DFT results

r²SCAN predicts that ordered Sc0.375Al0.625N in Pm, monoclinic has a static dielectric constant ε0 of 10.5.
PBE predicts that MgZnSe2 in P3m1 (-1% uniaxial strain along [1-100]) has a static dielectric constant ε0 of 9.0.
PBEsol predicts that AlN (+3.6% biaxial strain in the (0001) plane) has a static dielectric constant ε0 of 9.5. In experiments on unstrained AlN (wurtzite, P63mc), the static permittivity is 9 (at 1 MHz).
PBEsol predicts that trigonal K2GeF6 (+1.5% uniaxial strain along [0001]) has a static dielectric constant ε0 of 8.0.
PBE predicts that HfSnSi2O8 in I-4m2, tetragonal (+4.5% shear strain between [100] and [001]) has a static dielectric constant ε0 of 12.6.
r²SCAN gives TiO2 in P6222, hexagonal a static dielectric constant ε0 of 7.8. As measured, TiO2 (phase not stated) has a static permittivity of 96 (polycrystal, 298 K, at 1 MHz).
PBEsol predicts that ordered Mg0.5Zn0.5O in R-3m, rhombohedral (-0.5% uniaxial strain along [11-20]) has a static dielectric constant ε0 of 16.2.
PBEsol gives ordered TiPtGe0.5Si0.5 in P-4m2, tetragonal (remark: doubtful) a static dielectric constant ε0 of 23.5.